First-principles data

crystal; symmetry; method; result
Ag2Cr2GeS6; C2/m; r²SCAN; "mean Bader basin volume (Ag) 26.8 Å³; mean Bader basin volume (Cr) 9.5 Å³; mean Bader basin volume (Ge) 10.5 Å³; mean Bader basin volume (S) 24.1 Å³"
K2S2O7; C2/c; r²SCAN; "mean Bader basin volume (K) 19.3 Å³; mean Bader basin volume (S) 3.8 Å³; mean Bader basin volume (O) 16.7 Å³"
HfRh3Ge2; P6_3/mmc; r²SCAN; "mean Bader basin volume (Hf) 13.0 Å³; mean Bader basin volume (Rh) 16.7 Å³; mean Bader basin volume (Ge) 13.8 Å³"
CsSrBiBr6; P312; r2SCAN+rVV10; "mean Bader basin volume (Cs) 40.7 Å³; mean Bader basin volume (Sr) 19.7 Å³; mean Bader basin volume (Bi) 22.1 Å³; mean Bader basin volume (Br) 44.9 Å³"
K2NiF4-type Rb2ZnF4; I4/mmm; r²SCAN; "mean Bader basin volume (Rb) 24.6 Å³; mean Bader basin volume (Zn) 8.5 Å³; mean Bader basin volume (F) 14.6 Å³"
La3Mg4Si4; Immm; r²SCAN; "mean Bader basin volume (La) 25.9 Å³; mean Bader basin volume (Mg) 8.3 Å³; mean Bader basin volume (Si) 37.0 Å³"
YPd2Pt3; P6/mmm; r²SCAN; "mean Bader basin volume (Y) 15.3 Å³; mean Bader basin volume (Pd) 16.6 Å³; mean Bader basin volume (Pt) 19.6 Å³"
CeOs2; Fd-3m; r²SCAN; "mean Bader basin volume (Ce) 17.5 Å³; mean Bader basin volume (Os) 18.6 Å³"
Cs3PrNd2Te6; C2/m; r2SCAN+rVV10; "mean Bader basin volume (Cs) 40.5 Å³; mean Bader basin volume (Pr) 22.5 Å³; mean Bader basin volume (Nd) 21.8 Å³; mean Bader basin volume (Te) 51.2 Å³"
Zr4CSe5; C2/m; r²SCAN; "mean Bader basin volume (Zr) 13.3 Å³; mean Bader basin volume (C) 17.0 Å³; mean Bader basin volume (Se) 29.0 Å³"
Ba3CeTh2N6; C2/m; r²SCAN; "mean Bader basin volume (Ba) 24.8 Å³; mean Bader basin volume (Ce) 17.6 Å³; mean Bader basin volume (Th) 19.6 Å³; mean Bader basin volume (N) 17.2 Å³"
ordered Cu3Ga0.75Al0.25; P4/mmm; r²SCAN; "mean Bader basin volume (Cu) 12.4 Å³; mean Bader basin volume (Ga) 12.8 Å³; mean Bader basin volume (Al) 7.2 Å³"